First-principles data

crystal & space group & system & method & volume [Å³/atom] \\
\hline
FeNi9Cu2 & P4/mmm & - & PET-OMat-S (machine-learned potential) & 11.0 \\
SnCl₃Br & Pmn2₁, orthorhombic & pressurized to 1 GPa & rev-vdW-DF2 & 29.7 \\